First-principles data

DD-PBE0 on r2SCAN geometries run on gallium interstitial in amorphous Si4O5N2, in charge state 0, mean value across supercells (remark: not checked against measurements; a learned potential made the glass; charge or spin leaves the guest in some cells; a lower path may be missing) finished: barrier to migrate 10 Å from its lowest site = 3.31 eV
DD-PBE0 on r2SCAN geometries run on ruthenium interstitial in amorphous MgSiO3, in charge state 0, mean value across supercells (remark: not checked against measurements; a learned potential made the glass; a lower path may be missing) finished: barrier to migrate 10 Å from its lowest site = 2.07 eV